Simulation summary

## unsupported (011) nanosheet comprising 8 cationic layers of orthorhombic Pca21-ZrO2, polar c axis, 1 O replaced by 2 Cl apiece on each surface per 38 Å² cell, faces labeled by the as-cut polarization
one-shot HSE06 on r2SCAN+rVV10 orbitals and geometries results
remark: not checked against measurements; the film left that phase as it relaxed, and what it became depends on the search; the bare film is only metastable
ΔE per O → 2 Cl exchange vs. the bare slab (HCl in, H2O out, negative if favorable): -2.422 eV